Computed values

At the r2SCAN with semicore states level, a Zn atom (bonded to 4 O at 1.89 to 2.09 Å) in amorphous InGaZnO4 of low density (4.75 g/cm³) (defect-free, quenched sample 1) (remark: such values missed their lab check; a learned potential made the glass) shows a C_Q (e²qQ/h) of ⁶⁷Zn of 26.4 MHz.